Simulation summary

[PBE] rhombohedral TaWCSi (R3m, No. 160): lowest zone-centre optic mode frequency (negative when imaginary) = 122.5 1/cm
[PET-MAD-S 1.6 (machine-learned potential)] hexagonal hafnium(III) nitride (P6₃/mmc, No. 194), +0.8% axial strain in the [0001] direction: lowest zone-centre optic mode frequency (negative when imaginary) = 129.3 1/cm
[PBE] tetragonal CoCuAl₂ (P4/mmm, No. 123): lowest zone-centre optic mode frequency (negative when imaginary) = 148.5 1/cm
[MACE-MPA-0 (machine-learned potential)] trigonal InGaPBi (P3m1, No. 156): lowest zone-centre optic mode frequency (negative when imaginary) = 45.93 1/cm
[PBE] cubic NaAgO (F4̄3m, No. 216), +2% equibiaxial strain in (001): lowest zone-centre optic mode frequency (negative when imaginary) = 59.84 1/cm
[r2SCAN] monoclinic ordered Zr₀.₅Hf₀.₅O₂ (P2₁/c, No. 14): lowest zone-centre optic mode frequency (negative when imaginary) = 91.81 1/cm
[MACE-MPA-0 (machine-learned potential)] WCrP4 (Cm): lowest zone-centre optic mode frequency (negative when imaginary) = 125.0 1/cm
[PBE] rutile germanium(IV) oxide (P4₂/mnm, No. 136), +3% (001) biaxial strain, out-of-plane dimension fixed: lowest zone-centre optic mode frequency (negative when imaginary) = 168.3 1/cm
[PBEsol] orthorhombic KLaTi₂O₆ (Amm2, No. 38), -0.5% equibiaxial strain in (001): lowest zone-centre optic mode frequency (negative when imaginary) = 36.18 1/cm
[GFN1-xTB (tight binding)] rhombohedral ordered Ge₀.₇₅Si₀.₂₅ (R3̄m, No. 166), +1.5% equibiaxial strain in (0001): lowest zone-centre optic mode frequency (negative when imaginary) = 46.60 1/cm
[PET-MAD-S 1.6 (machine-learned potential)] SrCd2As2 (P-3m1): lowest zone-centre optic mode frequency (negative when imaginary) = 61.62 1/cm
[PBE] tetragonal PbCdSe₂ (I4/mcm, No. 140): lowest zone-centre optic mode frequency (negative when imaginary) = -43.30 1/cm
[MACE-MPA-0 (machine-learned potential)] cubic ordered In₀.₇₅Ga₀.₂₅P (P4̄3m, No. 215): lowest zone-centre optic mode frequency (negative when imaginary) = 69.90 1/cm
[PBEsol] cubic CaIr₂ (Fd3̄m, No. 227), at the lattice parameters of SrIr₂: lowest zone-centre optic mode frequency (negative when imaginary) = 17.25 1/cm
[PBE] rhombohedral In₂CTe (R3m, No. 160), -2% equibiaxial strain in (0001): lowest zone-centre optic mode frequency (negative when imaginary) = 55.42 1/cm
[rigid-ion Morse (force field)] SrAl2SnO6 (P4/mmm): lowest zone-centre optic mode frequency (negative when imaginary) = -139.6 1/cm
[PET-OMAD-S (machine-learned potential)] monoclinic Sc₃Al₂BN₆ (Cm, No. 8): lowest zone-centre optic mode frequency (negative when imaginary) = -481.4 1/cm
[SevenNet-l3i5 (machine-learned potential)] cubic VPb₃ (Pm3̄n, No. 223): lowest zone-centre optic mode frequency (negative when imaginary) = -32.54 1/cm
[rev-vdW-DF2] beta-SnS (Cmcm), +1.6% uniaxial strain along [001], other dimensions held: lowest zone-centre optic mode frequency (negative when imaginary) = -85.11 1/cm
[PET-MAD-S 1.6 (machine-learned potential)] Cs2BaSnBr2Cl4 (I4/mmm): lowest zone-centre optic mode frequency (negative when imaginary) = -45.07 1/cm
[PET-MAD-S 1.6 (machine-learned potential)] monoclinic ZrGe₃Si₂N₈ (C2, No. 5): lowest zone-centre optic mode frequency (negative when imaginary) = 125.7 1/cm
[PBEsol] monoclinic TiSiN₂O (Cc, No. 9), -1.2% equibiaxial strain in (001): lowest zone-centre optic mode frequency (negative when imaginary) = 137.6 1/cm
[rev-vdW-DF2] hexagonal ordered W₀.₅Mo₀.₅Te₂ (P6̄m2, No. 187), at 1.5 gigapascals: lowest zone-centre optic mode frequency (negative when imaginary) = 28.83 1/cm
[PBE] rhombohedral GaAlO₃ (R3c, No. 161), uniaxial ε_[0001] = -3%, ε⊥ = 0: lowest zone-centre optic mode frequency (negative when imaginary) = 189.8 1/cm